{"formula": "an O vacancy with 2 N in place of 2 O beside it near the interface of amorphous SiO2 on amorphous InGaZnO4 (model 2)", "case": "2.3 Å into the amorphous InGaZnO4 from interface 1", "xc": "HISS", "remark": "one site in one model; shallow levels aren't counted; a nearby site is lower; a lower state of another sort isn't counted; the defect moves or rebonds away from this site; includes a wider rearrangement of the stack; its depth differs with its charge", "stable charge with the Fermi level at the VBM of amorphous InGaZnO4 [e]": 4, "stable charge with the Fermi level at the CBM of amorphous InGaZnO4 [e]": 0.00}
{"formula": "N on O's site with added F near the interface of amorphous Al2O3 on amorphous InGaZnO4", "case": "6.5 Å into the amorphous InGaZnO4 from interface 1", "xc": "r2SCAN", "remark": "one site in one model; shallow levels aren't counted; includes a wider rearrangement of the stack; its depth differs with its charge", "stable charge with the Fermi level at the VBM of amorphous InGaZnO4 [e]": 4, "stable charge with the Fermi level at the CBM of amorphous InGaZnO4 [e]": -2}